At the DFT-r2SCAN level, InGa2N2As in P3m1, trigonal (at 15 GPa) shows a lattice constant a of 3.434 Å, a lattice constant c of 8.592 Å, a density of 6.759 g/cm³, a mean distance to the nearest neighbour of 1.989 Å, a shortest distance from As to its first shell of neighbours of 2.269 Å and a longest distance from As to its first shell of neighbours of 2.509 Å.
According to DFT-r2SCAN, CdMg3SeTe3 in R3m (at 2 GPa) has a lattice constant a of 4.443 Å, a lattice constant c of 43.44 Å, a density of 4.340 g/cm³, a mean distance to the nearest neighbour of 2.680 Å and a mean distance from the Mg site to its 4 nearest neighbours of 2.724 Å.